Computed values

1. amorphous oxide of In and Ga in the atomic ratio 1:5, O atom (bonded to 1 In and 2 Ga; to 1 In and 3 Ga without the defect; 2.19 Å from the defect) at an O vacancy (charge +2; the missing O was bonded to 1 In and 2 Ga; nearest metals Ga at 2.0 Å, In at 2.4 Å, Ga at 2.5 Å, Ga at 3.4 Å and Ga at 3.7 Å): r²SCAN (remark: such values missed their lab check; a learned potential made the glass; the structure isn't a minimum in HSE06; includes a lasting rearrangement of the glass) ¹⁷O QCC (C_Q) 4.57 MHz, asymmetry parameter η of the electric field gradient tensor 0.72
2. H2SO4-mediated Si–O bond scission in the SiO2 model cluster Si(OSiH3)(OH)2-OSiH3 in water, 3 additional explicit water molecules, 1 M preassociated etchant, alternative associative pathway, not the lowest path found: LC-ωPBE-D3(BJ)/SMD//B3LYP-D4 (remark: this method missed its lab check) Gibbs free energy of activation ΔG‡ at 25 °C for the greatest climb from the reactants or any previously reached minimum 87.9 kJ/mol
3. gaseous AlMe(PH3), name: methyl(phosphine)aluminium: r2SCAN-D4//ωB97X-D3(BJ) (remark: not checked against measurements) vertical ionization energy 6.85 eV, IP_ad 6.36 eV
4. Br-loss channel forming SiF2⁻ in DEA to gaseous SiF2Br: B2GP-PLYP-D3(BJ)//ωB97X-D3(BJ) (remark: not checked against measurements) minimum energy thermochemically required for the reaction at 0 K 1.67 eV
5. ZrBe2 (P6/mmm, #191): RPBE (remark: not checked against measurements; the lattice has imaginary phonons at 295 K in one or more functionals) Fermi surface area (both spin channels included) 30.7 Å⁻², ⟨v_F⟩ 4.38 ×10⁵ m/s, DOS at E_F 0.620 states/(eV atom)
6. sphalerite-structure AlN:(Zn,Ta) with 16.7 at.% Zn and 8.33 at.% Ta relative to all cations, stress-free, Al36Zn8Ta4N48 SQS supercell, one configuration: r2SCAN+rVV10 volume per cation 21.91 Å³
7. the aqueous cleavage of the Si-Si bond of Si(OSiH3)(SiH3)(OH)-SiH3 (a cluster model of silicon with oxygen) by water, 3 further explicit waters, in pure water, an alternative to the lowest path found, associative path: LC-ωPBE-D3(BJ)/SMD//B3LYP-D4 (remark: this method missed its lab check) Gibbs free energy of activation ΔG‡ at 25 °C for the greatest climb from the reactants or any previously reached minimum 102.8 kJ/mol
8. the aqueous cleavage of the Si-Si bond of SiH3-SiH3 (a cluster model of silicon) by water (helped by ethylenediamine), 3 further explicit waters, etchant at 1 mol/L, associative path: PBE0-D3(BJ)/SMD//B3LYP-D4 (remark: this method missed its lab check) relative Gibbs energy of the pre-reactive complex (25 °C, separated reactants as zero) 31.8 kJ/mol, Gibbs free energy of the first transition state (Si-O bond formation and H transfer) relative to the separated reactants at 25 °C 66.5 kJ/mol, free energy of intermediate 1 (adduct) at 25 °C with respect to the separated reactants 61.5 kJ/mol, G_rel of the second TS (Si–Si bond rupture, 25 °C, zero at the isolated reactants) 66.3 kJ/mol, ΔG of the second intermediate vs. separated reactants (bond broken, new group bound to the center, 25 °C) 51.6 kJ/mol, ΔG(isolated reactants → IM3) at 25 °C (bond broken and new group on the center in IM3) 50.5 kJ/mol
9. gas-phase ion-pair formation e⁻ + Hf(OMe)4(NCMe) → Hf(OMe)4⁻ + MeCN⁺ + e⁻, NCMe: acetonitrile: PBE0-D3(BJ)//ωB97X-D3(BJ) (remark: not checked against measurements) minimum energy thermochemically required for the reaction at 0 K 12.77 eV
10. Si(111) with a full layer of Cl, one on each top Si atom, etch step (*Si)3SiCl + H2O(g) + H2O(g) → (*Si)3Si(OH) + HCl(g) + H2O(g) (H2O replacing Cl, with a second H2O as the proton's relay), simulation cell with a 1.15 nm² cross-section parallel to the surface: ωB97M-V//r2SCAN+rVV10 with a CCSD(T) cluster correction (remark: not checked against measurements) ΔE_co-ads of the two molecules prior to reaction (negative means binding) -0.44 eV, E_rxn, isolated reactants to isolated products 0.12 eV, reaction energy before product desorption, relative to the separated reactants -0.45 eV, co-desorption energy of the two gaseous products 0.57 eV
11. corundum (alumina), H interstitial defect neighboring Cl incorporated on the O sublattice, charge 0, atom: Al with 1 H at 1.54 Å, 4 O at 1.79 to 2.30 Å and 1 Cl at 2.38 Å, 1.5 Å from the defect: HSE06 ΔSCF on r2SCAN geometries (remark: such values missed their lab check, which had only other elements) Al 2p core-electron binding energy shift (ΔCEBE) relative to the pristine lattice -0.22 eV
12. splitting of a free CH2Br molecule into neutral CH2 and Br fragments: ωB97M-V//ωB97X-D3(BJ) (remark: not checked against measurements) BDE(0 K) 3.35 eV
13. BPSG dielectric containing three boron and two phosphorus atoms per 14 silicon atoms (represented by Si28B6P4O75), one triplet O2 molecule, most stable location in one simulation box, center-to-nearest-atom distance in undisturbed glass: 3.01 Å, shortest O···O contact: 3.05 Å: PBE0-D3(BJ) on r2SCAN+rVV10 geometries (remark: not checked against measurements; the glass is a bond-switching model; the search can miss sites where the gas takes an electron or reacts) incorporation energy relative to the isolated gas species (negative if bound) -0.20 eV
14. anation of [ZrCl5(H2O)]⁻ by Cl⁻ to [ZrCl6]²⁻ in aqueous media (leaving group H2O): ωB97M-V/C-PCM//B3LYP-D4 with no outer waters (remark: the same calculation in ωB97M-V/SMD missed its lab check) log K for binding at 25 °C 3.2
15. gas-phase reaction SiCl3(NHiPr) → SiCl3(NH2) + propene: transition-state theory on r2SCAN-D4//PBE0-D3(BJ) (remark: not checked against measurements) decadic logarithm of k∞ in s⁻¹ at a temperature of 200 °C -16.3, decadic logarithm of k∞ in s⁻¹ at a temperature of 300 °C -11.1, decadic logarithm of k∞ in s⁻¹ at a temperature of 400 °C -7.4
16. low-density amorphous InGaZnO4 (5.24 g/cm³), O atom (bonded to 2 In and 2 Zn; 3.56 Å from the defect) at interstitial H (charge -1; as a hydroxyl; nearest metals Ga at 2.5 Å, In at 2.6 Å, In at 2.8 Å, In at 2.8 Å and In at 3.1 Å): HSE06 on r2SCAN geometries (remark: such values missed their lab check; a learned potential made the glass; metals trap two of the electrons, and in HSE06 such forms are almost never as stable as charge +1) ¹⁷O QCC (C_Q) 1.82 MHz
17. AlN(0001), with NH2 on three in four of the top Al atoms and NH3 on the rest, C atom (in C5HF6O2, which has no bond to the surface; bonded to H and 2 C) of reacted hexafluoroacetylacetone (enol) (split into C5HF6O2 (with no bond to the surface) and H (on N)), coverage 1.00 per nm²: r2SCAN ΔSCF on r2SCAN+rVV10 geometries (remark: not checked against measurements; the slab has an unscreened polarization field; other products may be lower) C 1s binding energy shift vs. C bound to H and 2 C in gaseous hexafluoroacetylacetone -3.67 eV, initial-state part of the C 1s shift (relative to C bonded to H and 2 C in gaseous Hhfac) -2.55 eV, final-state (screening) part of the C 1s shift (relative to C bonded to H and 2 C in gaseous Hhfac) -1.12 eV
18. bare (001) face of TiSi2 in the C54 structure (Strukturbericht notation), full inhibitor layer of ethanol (bound by EtOH → C2H5O* + H*), A = 1.57 nm², θ = 5.1 molecules nm⁻²: RPBE//r2SCAN+rVV10 (remark: r2SCAN+rVV10 missed its lab check on layers' densities and losses; the slab has a lower form) mean ΔE_rxn per molecule -0.81 eV, reaction energy of putting back the most weakly held molecule 0.19 eV
19. hydrogenated a-SiCN containing 39 atom % H (Si36N22C28H54 supercell), reaction Si-N + H2 → Si-H + H-N of one molecule with one Si-N bond, at one 1.77 Å bond picked for a low product, with the attacked Si bonded to 1 H, 1 N and 2 C, and the leaving N to 1 H and 2 Si at angles of 114° and 121° to the bond, with the molecule beside it, before it reacts: r2SCAN+rVV10 (remark: the glass is a bond-switching model) Bader charge on the attacked Si atom 2.84 e, partial charge (Bader) on the leaving N -1.95 e, net Bader charge on the reacting molecule's attacking H -0.02 e, net Bader charge on the transferring H 0.01 e
20. Al2O3 on the As-terminated (001) face of GaAs, model's 2 Al atoms bonded to five O and one As in the amorphous Al2O3 in a stack: PBEsol on HSE06 geometries (remark: atoms' shifts narrowly missed their lab check; one small model of the interface; the frozen core made Al's shifts 12% off in test molecules) average initial-state binding-energy shift ΔE_B of the Al 2p level from its mean in the interior of the amorphous Al2O3 0.07 eV, lower end of the range of initial-state Al 2p binding energy shifts from the average line inside the amorphous Al2O3 -0.23 eV, max initial-state ΔE_B(Al 2p) relative to the average E_B inside the amorphous Al2O3 0.37 eV
21. heavily beryllium-doped ZnO (P63mc, 2.78% of the zinc replaced, 1.2×10²¹ dopant atoms/cm³), neutral dopants on a regular lattice, r2SCAN cell of the dopant-free crystal, SOC off: r²SCAN (remark: not checked against measurements) Ω_cell × rms electron–dopant matrix element M_kk′ for k and k′ 0.60 Å⁻¹ apart at 1.05 eV from the band edge 36 eV Å³
22. gas-phase reaction ZnMe(acac) → ZnMe + acac, acac: acetylacetonato: CCSD(T)//PBE0-D3(BJ) (remark: not checked against measurements) bond dissociation enthalpy at 298 K 423.6 kJ/mol
23. a-HfO2 on monolayer WSe2, O dangling bond (backed by one Hf) with F in place of the O (charge 0; 1.3 Å into the amorphous HfO2 from the interface; nearest its centre are F at 0.0 Å, Hf at 1.9 Å and O at 2.8 Å) in a stack: PBEsol on HSE06+D3(BJ) geometries (remark: atoms' shifts narrowly missed their lab check; one small model of the interface) defect-induced O 1s core-level binding-energy shift without final-state effects, for an individual atom 3.2 Å from the defect centre 0.05 eV, defect-induced O 1s core-level binding-energy shift without final-state effects, for an individual atom 3.4 Å from the defect centre -0.01 eV, defect-induced Se 3d core-level binding-energy shift without final-state effects, for an individual atom 3.4 Å from the defect centre -0.02 eV, defect-induced Se 3d core-level binding-energy shift without final-state effects, for an individual atom 3.6 Å from the defect centre -0.02 eV, defect-induced O 1s core-level binding-energy shift without final-state effects, for an individual atom 3.6 Å from the defect centre 0.02 eV, defect-induced Hf 4f core-level binding-energy shift without final-state effects, for an individual atom 3.6 Å from the defect centre 0.00 eV
24. monoclinic zirconia, H interstitial defect neighboring Nb incorporated on the Zr sublattice, charge -1, C1 symmetry, local vibrational mode: the 3rd highest of 3: r²SCAN fraction of the mode's kinetic energy localized on the defect's H atom 0.86, kinetic energy distribution (KED) fraction for one oxygen atom in the vicinity of the defect 0.09